Computed values

Cr3Co3Ge2 in P-6m2 was studied in MACE-MPA-0 (machine-learned potential), where its VRH shear modulus G equals 60.23 GPa, its VRH-averaged elastic modulus E equals 161.7 GPa, its c11 equals 258.6 GPa, its c12 equals 148.1 GPa, its c13 equals 97.42 GPa and its c33 equals 337.9 GPa. Al2PAs in No. 160 (uniaxial [1-100] strain of -0.5%) was studied in PBE+D4, where its strain energy Es equals 0.197 meV per atom and its uniaxial stress (+ tensile, − compressive) equals -0.595 GPa. Within SCAN, Ga2Al3P5 in No. 119 is found to have a volume per atom of 20.3 A^3/atom. A 2D form of TaSe2 was studied in PBEsol, where its average nearest-neighbor distance ⟨dNN⟩ equals 2.585 Å, its thickness excluding van der Waals radii equals 3.313 Å, its lattice parameter a equals 3.438 Å and its Se-site bond length averaged over the 3 nearest neighbours equals 2.585 Å.